Calculations on MgTiCuGa [Pmmm] with PET-OMat-S (machine-learned potential) yield a lowest optical-branch frequency at the BZ center (negative for an imaginary mode) of 82.80 1/cm. Calculations on Pd5PbP [P4/mmm] with DFT-PBEsol yield a lowest optical-branch frequency at the BZ center (negative for an imaginary mode) of 73.72 1/cm. Calculations on Ti6In2O [P-3m1] (P-3m1 before relaxation) with MACE-MPA-0 (machine-learned potential) yield a lowest optical-branch frequency at the BZ center (negative for an imaginary mode) of 90.16 1/cm. With rVV10, we obtain for C3H3N3S3 [P-1] (external pressure of 1 GPa) a lowest optical-branch frequency at the BZ center (negative for an imaginary mode) of 24.12 1/cm. With PET-OMat-S (machine-learned potential), we obtain for ScTiPd6 [P4/mmm] a lowest optical-branch frequency at the BZ center (negative for an imaginary mode) of 100.0 1/cm. Calculations on ScHfTi5Nb [Amm2] with MACE-MPA-0 (machine-learned potential) yield a lowest optical-branch frequency at the BZ center (negative for an imaginary mode) of 55.86 1/cm. With DFT-PBEsol, we obtain for PbCuSeF [P4/nmm] a lowest optical-branch frequency at the BZ center (negative for an imaginary mode) of 37.76 1/cm. With DFT-PBEsol, we obtain for Pd4Ni4Si3Ge [I4mm] a lowest optical-branch frequency at the BZ center (negative for an imaginary mode) of 91.76 1/cm. With DFT (r2SCAN), we obtain for Fe2In3 [P-3m1] a lowest optical-branch frequency at the BZ center (negative for an imaginary mode) of 71.99 1/cm. Calculations on tetragonal platinum(II) sulfide (-0.75% (001) biaxial strain) with DFT (LDA) yield a lowest optical-branch frequency at the BZ center (negative for an imaginary mode) of 103.2 1/cm. Calculations on Rh4Cu2In2BC [I4/mmm] with PET-OMat-S (machine-learned potential) yield a lowest optical-branch frequency at the BZ center (negative for an imaginary mode) of 49.64 1/cm. With PET-MAD-S 1.6 (machine-learned potential), we obtain for Al3VO7 [R3m] a lowest optical-branch frequency at the BZ center (negative for an imaginary mode) of -54.65 1/cm. Calculations on Ta4Nb3W [P4/mmm] with PET-MAD-S 1.6 (machine-learned potential) yield a lowest optical-branch frequency at the BZ center (negative for an imaginary mode) of 42.92 1/cm. With SevenNet-0 (machine-learned potential), we obtain for NaCrHfTe4 [Cm] a lowest optical-branch frequency at the BZ center (negative for an imaginary mode) of 40.16 1/cm. With DFT (LDA), we obtain for BaZrIrAl [F-43m] a lowest optical-branch frequency at the BZ center (negative for an imaginary mode) of 100.5 1/cm. With PBEsol0+SOC, we obtain for Na2TiWN4 [I-4] a lowest optical-branch frequency at the BZ center (negative for an imaginary mode) of 130.8 1/cm. With EAM (force field), we obtain for Ti3Pd4 [I4/mmm] a lowest optical-branch frequency at the BZ center (negative for an imaginary mode) of 81.30 1/cm. With MACE-MPA-0 (machine-learned potential), we obtain for Ti2Au2C [R-3m] a lowest optical-branch frequency at the BZ center (negative for an imaginary mode) of 41.42 1/cm. With PET-OMat-S (machine-learned potential), we obtain for hafnium silicon selenide [P4/nmm] a lowest optical-branch frequency at the BZ center (negative for an imaginary mode) of 88.45 1/cm. Calculations on Lu3InO6 [R-3] with SevenNet-0 (machine-learned potential) yield a lowest optical-branch frequency at the BZ center (negative for an imaginary mode) of 74.74 1/cm. Calculations on Mg5BeNiS8 [Immm] with PET-MAD-S 1.6 (machine-learned potential) yield a lowest optical-branch frequency at the BZ center (negative for an imaginary mode) of -217.2 1/cm. With MACE-MPA-0 (machine-learned potential), we obtain for Y2Si2Se7 [C2/m] a lowest optical-branch frequency at the BZ center (negative for an imaginary mode) of -95.91 1/cm. With r2SCAN+D3(BJ), we obtain for C13H9NSe [P212121] (external pressure of 4 GPa) a lowest optical-branch frequency at the BZ center (negative for an imaginary mode) of 34.04 1/cm. With DFT (r2SCAN), we obtain for B2 RuGa [Pm-3m] (-1.5% (001) biaxial strain) (remark: doubtful: the result may have an error that comes from the set-up or the analysis) a lowest optical-branch frequency at the BZ center (negative for an imaginary mode) of 227.4 1/cm.